Task: estimate the HSE06 result for FeUSe3 (space group Cmcm).
Answer: calculated band gap 1.34 eV

Task: estimate the HSE06 result for BaCuSb (space group P-6m2).
Answer: calculated band gap 0.33 eV

Task: estimate the HSE06 result for C10H21ClN2O (space group P21).
Answer: calculated band gap 4.03 eV

Q: What does HSE06 give for K2MnSnCl6 (space group P-1)?
A: The calculated band gap is 3.73 eV.

Task: estimate the r2SCAN result for Pt3Ag2 (space group Cm).
Answer: calculated band gap 0.00 eV

Q: What does HSE06 give for Zr2N (space group I41/amd)?
A: The calculated band gap is 0.00 eV.

Task: estimate the r2SCAN+rVV10 result for C6H4BrNO (space group P21/c).
Answer: calculated band gap 2.90 eV

Task: estimate the r2SCAN+U+rVV10 result for MnIn2Br4 (space group Fddd).
Answer: calculated band gap 2.87 eV

Q: What does HSE06 give for LuUO4 (space group R-3m)?
A: The calculated band gap is 2.69 eV.

Task: estimate the r2SCAN result for Mg5Ag4Al4 (space group I4/m).
Answer: calculated band gap 0.00 eV

Q: What does r2SCAN give for Y8CP3Se4 (space group R-3m)?
A: The calculated band gap is 0.00 eV.

Q: What does HSE06 give for Ba11W4O23 (space group P1)?
A: The calculated band gap is 4.59 eV.